First-principles data

| Compound | Space group | System | Method | E_ads(H) from an ML potential on its own relaxed geometry without DFT relaxation [eV] |
|---|---|---|---|---|
| LuZrN2 | No. 51 | (001) slab, slab: large | learned potential, on a structure that it relaxed and DFT didn't | 0.22 |